Simulation summary

formula & symmetry & case & method & remark & result \\
\hline
diamond-cubic Ge & - & Te at a substitutional site, net charge +2 e & DFT-PBEsol & from a small supercell, whose images affect the defect strongly; the host's gap nearly or wholly closes in this functional & Te–Ge bond-stretching force constant (4 nearest Ge neighbours) 3.7 eV/Å² \\
gas-phase dissociative ionization e⁻ + SiMe2I2 → SiMe2I + I⁺ + 2 e⁻ & - & - & CCSD(T)//ωB97X-D3(BJ) & not checked against measurements & thermodynamic threshold energy at 0 K 13.49 eV \\
gas-phase reaction SiH2(C2H4) → SiH2 + C2H4 & - & - & a collision-limit estimate on ωB97M(2)//PBE0-D3(BJ) & not checked against measurements & common logarithm of an upper bound on the high-pressure-limit rate constant in s⁻¹ at 200 °C -2.9; common logarithm of an upper bound on the high-pressure-limit rate constant in s⁻¹ at 300 °C 0.8; common logarithm of an upper bound on the high-pressure-limit rate constant in s⁻¹ at 400 °C 3.3 \\
a-InGaZnO$_{4}$ (cooling rate 3 K/ps) & - & Ga atom (bonded to 5 O; 3.63 Å from the defect) at interstitial H (charge +1; as a hydroxyl; nearest metals Ga at 2.3 Å, In at 2.5 Å, In at 2.8 Å, In at 3.1 Å and Zn at 3.2 Å) & HSE06 on r2SCAN geometries & such values missed their lab check; a learned potential made the glass & C_Q (e²qQ/h) of ⁷¹Ga -12.9 MHz \\
Ti-substituted wurtzite Al$_{0.67}$Sc$_{0.33}$N (cation-site fraction 12.5%) with compensating cation vacancies (cation-site fraction 4.17%) & - & fully relaxed, single Al$_{24}$Sc$_{16}$Ti$_{6}$N$_{48}$ SQS, single domain & r2SCAN+rVV10 & not checked against measurements & e33 piezoelectric coefficient 3.58 C/m2; e31 piezoelectric coefficient -0.66 C/m2; e15 piezoelectric coefficient -0.10 C/m2; e31,f piezoelectric coefficient of a substrate-clamped film -4.06 C/m2 \\
capture of a free electron by vapor-phase SiF$_{2}$(OSiH$_{3}$) with dissociation to SiF$_{2}$⁻ + SiH$_{3}$O & - & - & CCSD(T)//ωB97X-D3(BJ) & not checked against measurements & thermodynamic threshold energy at 0 K 3.43 eV \\
BAs & F-43m & Ge on B's site at the coherent twin boundary on (111), a rotation twin, charge +1, relative to its site in the bulk on the polar fault's lower-energy side & r2SCAN (VASP) & not checked against measurements; uncertain by about 0.005 eV from the potential step across the fault & segregation energy E$_{seg}$ (negative if favourable) in locally hexagonal stacking, 1.1 Å from the fault centre on the anion-face side -0.088 eV; E$_{site}$ at d = 1.7 Å from the fault center (cation-face side, cubic layer) -0.006 eV; segregation energy E$_{seg}$ (negative if favorable) in locally cubic stacking, 3.8 Å from the fault center on the anion-face side 0.001 eV; E$_{site}$ at d = 4.5 Å from the fault center (cation-face side, cubic layer) 0.025 eV; segregation energy E$_{seg}$ (negative if favorable) in locally cubic stacking, 6.6 Å from the fault center on the anion-face side 0.000 eV \\
amorphous InZnO_x (In/Zn = 1/1) & - & In atom (with a share of the trapped electrons; neighbours O at 2.10, 2.20, 2.27 and 2.43 Å; nearest metal Zn at 2.65 Å; 2.84 Å from the defect) at interstitial H (charge -1; as a hydroxyl; nearest metals Zn at 2.3 Å, In at 2.5 Å, In at 2.6 Å, In at 2.8 Å and In at 2.8 Å) & DFT (r2SCAN) & such values missed their lab check, which had only other elements; a learned potential made the glass; metals trap two of the electrons, and in HSE06 such forms are almost never as stable as charge +1; includes a lasting rearrangement of the glass & ¹¹⁵In C_Q -361 MHz; EFG tensor asymmetry 0.40 \\
Mo(110)/a-Al$_{2}$O$_{3}$/Mo(110) stack with 6.2 extra O atoms per nm² & - & O atom (bonded to 2 Al at 1.86 to 1.91 Å and 2 Mo at 2.10 to 2.37 Å; 1.7 Å into the amorphous Al2O3 from the electrode's outer plane) in a stack & DFT (r2SCAN) & one small model of the interface; the stack has a lower, rebuilt form & ground-state atoms-in-molecules (AIM) charge on O -1.53 e; number of electrons gained by the core-ionized atom in bands within ~1 eV of E$_{F}$ -0.01 \\
(310) CoSi$_{2}$ surface & Fm$\bar{3}$m & - & optB88-vdW//rev-vdW-DF2 & not checked against measurements & specific surface energy 2.14 J/m2 \\
amorphous SiO$_{2}$ after drying, with 1.4 free OH/nm² and exposed, strained Si centers & - & C atom (in C4H10Ga; bonded to 3 H and C; one of 2 alike) of reacted GaEt3 (split into C4H10Ga (on O) and C2H5 (on Si)), adsorbate coverage of 0.69 per nm² & HSE06 ΔSCF on r2SCAN+rVV10 geometries & not checked against measurements; one small patch, and a learned potential made the glass; the surface is metastable, as it has a lower form; other products may be lower & C 1s XPS chemical shift vs. C bonded to 3 H and one C in gaseous TEGa -0.07 eV \\
F–P bond scission of PF* to F* + P* over the Si termination of tetragonal MoSi$_{2}$(112) & - & - & harmonic transition-state theory on optB88-vdW//rev-vdW-DF2 & the same calculation in rev-vdW-DF2 missed its lab check on barriers; the surface itself rearranges & lg(k$_{rev}$/s⁻¹) at 300 °C, site-normalised, unit coverages -6.7 \\
an isolated pair of neutral Zn and Ta atoms & - & lowest electronic state found, classical scattering by the repulsive part of the potential, by centre-of-mass energy & scalar-relativistic Hartree-Fock & not checked against measurements & transport cross-section σ$_{tr}$ at E = 100 eV 4.39 Å²; transport cross-section σ$_{tr}$ at E = 300 eV 2.78 Å²; transport cross-section σ$_{tr}$ at E = 1000 eV 1.60 Å²; transport cross-section σ$_{tr}$ at E = 3000 eV 0.903 Å² \\
diamond cubic Si & Fd-3m & Te on Si's site next to interstitial C, charge +2, C1 symmetry & PBEsol at r2SCAN's lattice & - & d$_{min}$(C–Si) at the defect (64-atom host supercell, 1 k-point) 1.804 Å \\
zinc blende GaN with Mg on 2.08% of the cation sites and O on 2.08% of the anion sites & - & stress-free, one quasi-random Ga47MgN47O cell & r2SCAN+rVV10 & - & Ga effective coordination number 4.0; average length of bonds to Ga 1.943 Å; Mg effective coordination number 4.0; average length of bonds to Mg 2.022 Å; N effective coordination number 4.0; average length of bonds to N 1.944 Å \\
gas-phase reaction Mo(C2Me2)(CO)5 → Mo(C2Me2)(CO)4 + CO & - & C2Me2: 2-butyne & CCSD(T)//PBE0-D3(BJ) & - & bond dissociation enthalpy (BDE) at 298 K 90.7 kJ/mol \\
Pt7Cu & Fm-3m & averaged over orientations, single crystal with fully diffuse surfaces & r2SCAN with spin–orbit coupling + a Boltzmann size-effect model & not checked against measurements; its bulk resistivity comes from a calculation that missed its lab check & ρ(295 K) of a square wire, w = h = 5 nm 25.8 μΩ-cm; ρ(295 K) of a square wire, w = h = 10 nm 19.5 μΩ-cm; ρ(295 K) of a square wire, w = h = 20 nm 16.4 μΩ-cm; ρ(295 K) of a square wire, w = h = 50 nm 14.5 μΩ-cm \\
gaseous HfCl4 & - & 10 Pa mixed with 100 Pa of N$_{2}$ & r2SCAN-D4//PBE0-D3(BJ) & not checked against measurements & log10 of the thermodynamic equilibrium fraction of formula units found as monomers at T = 100 °C 0.0; log10 of the thermodynamic equilibrium fraction of formula units found as monomers at T = 200 °C 0.0; log10 of the thermodynamic equilibrium fraction of formula units found as monomers at T = 300 °C 0.0; log10 of the thermodynamic equilibrium fraction of formula units found as monomers at T = 400 °C 0.0 \\
the Σ3 (110) twist grain boundary in L12 Al3Sc & - & - & r2SCAN + Landauer transport & this method missed its lab check on pure metals' clean boundaries & RA product 2.20 fΩ m²; electron reflection coefficient R (mean) 55.7 %; area-normalised Landauer conductance, G/A 0.2532 ×10¹⁵ S/m² \\
Si$_{44}$N$_{62}$H$_{26}$ model of a-SiN:H with 20% hydrogen content & - & one Ne atom, min.-energy site, 1 cell, d(center–nearest atom) = 2.94 Å in pristine glass, min. contact d(Ne···H) = 2.94 Å & rev-vdW-DF2 on r2SCAN+rVV10 geometries & not checked against measurements; the glass is a bond-switching model & E$_{sol}$ (vs. free gas, < 0 if bound) -0.12 eV \\
4H-SiC & - & C vacancy adjacent to a C vacancy, polytype: 4H, charge: -1, electron spin: 1/2, sites: quasi-cubic C + quasi-cubic C, symmetry: ~C1 & PBEsol on HSE06 geometries & - & sum of C atomic spin populations 0.28 electrons; sum of Si atomic spin populations 0.72 electrons \\
aqueous cleavage of the Si-O bond of Si(CH2Cl)(OH)2-OSiH3 (a cluster model of a low-k film or a silane's monolayer) by F⁻ & - & associative pathway, 3 additional explicit waters, etchant concentration 1 mol/L & LC-ωPBE-D3(BJ)/SMD//B3LYP-D4 & this method missed its lab check; the change with temperature is unreliable & log₁₀(k$_{TST}$/s⁻¹) per bond (80 °C, [etchant] = 1 M) 0.1 \\
NiP & Pbca & - & rev-vdW-DF2 & - & minimum Ni-Ni distance 2.530 Å; minimum Ni-P distance 2.244 Å; minimum P-P distance 2.441 Å \\
the gas-phase dissociative electron attachment e⁻ + GeF3(OH) → GeF2(OH)⁻ + F & - & - & ωB97M-V//ωB97X-D3(BJ) & not checked against measurements & thermodynamic threshold energy at 0 K 1.90 eV \\
two-atom system of uncharged F and Cu in free space & - & pair energy minus the sum of the isolated-atom energies, lowest state found & scalar-relativistic r2SCAN & not checked against measurements & pair interaction energy at an interatomic distance of 0.45 Å 688.8 eV; pair interaction energy at an interatomic distance of 0.5 Å 490.9 eV; pair interaction energy at an interatomic distance of 0.6 Å 265.7 eV; pair interaction energy at an interatomic distance of 0.7 Å 153.1 eV; pair interaction energy at an interatomic distance of 0.8 Å 90.60 eV; pair interaction energy at an interatomic distance of 0.9 Å 52.77 eV \\
gas-phase reaction Ti(OMe)4 → Ti(OMe)3 + OMe & - & - & PBE0-D3(BJ) & not checked against measurements & bond dissociation enthalpy (BDE) at 298 K 369.9 kJ/mol; ΔrS(298 K, 1 bar) 200 J/(mol K) \\
gas-phase ligand exchange between IrCl3 and Zn(C2H5)2 to form Ir(C2H5)Cl2 and Zn(C2H5)Cl & - & - & ωB97M-V//ωB97X-D3(BJ) & - & Eckart-barrier tunneling enhancement factor at the highest saddle point at 100 °C 1; Eckart-barrier tunneling enhancement factor at the highest saddle point at 200 °C 1; Eckart-barrier tunneling enhancement factor at the highest saddle point at 300 °C 1; Eckart-barrier tunneling enhancement factor at the highest saddle point at 400 °C 1 \\
an isolated pair of neutral H and Ar atoms & - & lowest electronic state found, positive if the Ar end is positive & scalar-relativistic r2SCAN & - & electric dipole moment at an internuclear distance of 0.25 Å 1.39 D; electric dipole moment at an internuclear distance of 0.3 Å 2.00 D; electric dipole moment at an internuclear distance of 0.35 Å 2.53 D; electric dipole moment at an internuclear distance of 0.4 Å 2.76 D; electric dipole moment at an internuclear distance of 0.45 Å 2.86 D; electric dipole moment at an internuclear distance of 0.5 Å 2.90 D \\
amorphous Al2O3 with 7.2 OH per nm² & - & chlorotrimethylsilane adsorbed, 1.11 nm² cell, gas at 10 Pa & transition-state theory on ωB97M-V//r2SCAN+rVV10 & not checked against measurements; one patch of a glass that a learned potential made; the slab has a lower form & log10 of the equilibrium fractional coverage by the intact molecule at 250 °C, ignoring reactions -6.0 \\
oxygen vacancy with 2 incorporated hydrogen atoms near the interface of amorphous SiO$_{2}$ on amorphous InGaZnO$_{4}$ & - & depth in a-InGaZnO$_{4}$ = 3.3 Å, relative to interface 1 & hybrid DFT (HSE06) & one site in one model; one charge is only metastable; the glass itself may hold the carrier; the passivant doesn't stay bonded at the defect; includes a wider rearrangement of the stack; an unsure charge correction; this method missed its lab check & +4/+2 trap level above the valence band edge of amorphous InGaZnO$_{4}$ 2.79 eV \\
the gas-phase reaction SiMe3(OEt) + H2O → SiMe2(OH)(OEt) + CH4 & - & - & transition-state theory on r2SCAN-D4//PBE0-D3(BJ) & not checked against measurements; the barrier from the reactants' complex may be much higher & lg(k′/s⁻¹) at 200 °C and 100 Pa coreactant partial pressure, pseudo-first-order -16.7; lg(k′/s⁻¹) at 300 °C and 100 Pa coreactant partial pressure, pseudo-first-order -13.4; lg(k′/s⁻¹) at 400 °C and 100 Pa coreactant partial pressure, pseudo-first-order -11.1 \\
Cu substituting for Ni at the Σ5 (310)[001] symmetric tilt grain boundary in CsCl-type NiAl & - & 1.29 solute atoms per nm² & PBEsol + Landauer transport & the same calculation in r2SCAN missed its lab check on pure metals' clean boundaries; may not be converged & segregation-induced change in GB specific resistance 0 fΩ m²; RA product 0.556 fΩ m²; electron reflection coefficient R (mean) 35.9 %; area-normalised Landauer conductance, G/A 0.6453 ×10¹⁵ S/m² \\